DFT results

Formula  Space group  Case  Functional  Result
Hf3WMo(PO4)6  R3  -  r²SCAN+U  bulk modulus 114 GPa
LiBa3Cu2Se3F3  Pmmn  (201) surface  r2SCAN  surface energy 0.49 J/m2
Fe₂SrGe₂  C2/m  neutral Fe vacancy (V_{Fe}), Fe-rich growth conditions  r2SCAN  formation energy 0.88 eV
Zr₃Hf₃O₁₀Se₂  Pc  (100) facet  r²SCAN+rVV10  surface energy 0.26 J/m2
LiP₃H₂  P2₁/c  -  the study of doping limits (r²SCAN, against HSE06's band edges)  n-type doping limit below the conduction-band bottom 0.50 eV; p-type doping limit above the valence-band top 0.40 eV; lower doping limit 0.40 eV
V₁₂SnMg₅O₃₆  C2/m  NSP calculation  r2SCAN  formation energy -2.59 eV/atom
CdHg₃Ta₁₈Ti₂  P4mm  (001) facet  r2SCAN  surface energy 0.88 J/m2
Sn₈Ge₂₃TcTe₃₂  Cm  -  r²SCAN+rVV10  largest atomic moment 3.42 μB; magnetisation 0.00 T; lead of parallel spins over the best other order -62 meV per magnetic atom
In₂SiF₆  C2/m  -  r2SCAN  calculated band gap 3.67 eV
InSc₅N₅  P4/mmm  -  PBEsol  bulk modulus 130 GPa
Al₂RhLi  Fm-3m  (111) facet  r2SCAN  work function 3.33 eV
ZnBa₂O₂Te  P4/mbm  -  HSE06  calculated least direct gap 2.10 eV; calculated band gap with spin-orbit coupling 1.82 eV